Within r2SCAN and r2SCAN+rVV10, K3BAs2 (space group C2/c) is found to have a low-frequency dielectric constant of 8.
TlCu(CO3)(OH) (space group P63/m) was studied in r2SCAN+rVV10 and HSE06, where its low-frequency dielectric constant equals 10.
Within r²SCAN, Cs2Cd(SeO3)2 (space group R-3m) is found to have a low-frequency dielectric constant of 8.
C16H12CoN8 (space group P-1) was studied in r2SCAN+rVV10 and HSE06, where its low-frequency dielectric constant equals 4.
bulk Janus 3R-molybdenum sulfoselenide was studied in r2SCAN and r2SCAN+rVV10, where its low-frequency dielectric constant equals 13.
silicon(IV) sulfide (SiS2) (space group P2_1/c) was studied in r2SCAN and r2SCAN+rVV10, where its low-frequency dielectric constant equals 6.
Within r²SCAN, InGa2N3 (space group Cc) is found to have a low-frequency dielectric constant of 11.
MnMoTeO6 (space group P2_12_12) was studied in r2SCAN+U+rVV10 and HSE06, where its low-frequency dielectric constant equals 17.
Within r²SCAN, Cu2CdGeSe3S (space group Cm) is found to have a low-frequency dielectric constant of 14.
MnC10O2N8H8 (space group P-1) was studied in r2SCAN+rVV10 and HSE06, where its low-frequency dielectric constant equals 4.
Ba4FeTaO8 (space group Cmmm) was studied in r2SCAN+U and HSE06, where its low-frequency dielectric constant equals 27.
Ba2ZnB6O12 (space group P-1) was studied in r²SCAN, where its low-frequency dielectric constant equals 7.
YBiO3 (space group Pnma) was studied in r²SCAN, where its low-frequency dielectric constant equals 28.
ordered W0.25Mo0.75Te0.5Se1.5 (space group P3m1) was studied in r2SCAN and r2SCAN+rVV10, where its low-frequency dielectric constant equals 14.
stannic fluoride (SnF4) (space group I4_1/amd) was studied in r²SCAN, where its low-frequency dielectric constant equals 8.
Within r²SCAN, Y2ScSbO7 (space group Imma) is found to have a low-frequency dielectric constant of 21.
Y3AlSe6 (space group Cmc2_1) was studied in r2SCAN and r2SCAN+rVV10, where its low-frequency dielectric constant equals 13.
Within r²SCAN, SrBiCuOSe2 (space group P2_1/m) is found to have a low-frequency dielectric constant of 29.
Within r²SCAN, KBaAsO4 (space group Pnma) (remark: has imaginary modes) is found to have a low-frequency dielectric constant of 11.
Within r²SCAN, Nd3NS3 (space group Pnma) is found to have a low-frequency dielectric constant of 19.
PdSnS (space group P2_13) was studied in r²SCAN, where its low-frequency dielectric constant equals 39.
TlScTe2 (space group R-3m) was studied in r2SCAN and r2SCAN+rVV10, where its low-frequency dielectric constant equals 25.
SrCaPb (space group Pnma) was studied in r²SCAN, where its low-frequency dielectric constant equals 24.
Within r²SCAN, metanatrolite (Na2Al2Si3O10) (space group C2) is found to have a low-frequency dielectric constant of 8.
Within r2SCAN and r2SCAN+rVV10, boron monoselenide (BSe) (space group P-3m1) is found to have a low-frequency dielectric constant of 7.
Th2S3-type dititanium trioxide was studied in r2SCAN+U and HSE06, where its low-frequency dielectric constant equals 21. In the lab, Ti2O3 (corundum, R-3c) shows a static permittivity of 45 (approximate).
Na2AgSb (space group Cmcm) was studied in r2SCAN and r2SCAN+rVV10, where its low-frequency dielectric constant equals 16.
Within r²SCAN, InGa2F9 (space group P321) is found to have a low-frequency dielectric constant of 6.
Sc4N2Se3 (space group C2/m) was studied in r²SCAN, where its low-frequency dielectric constant equals 19.
Within r2SCAN and r2SCAN+rVV10, skutterudite Sn3Ir2Te3 is found to have a low-frequency dielectric constant of 22.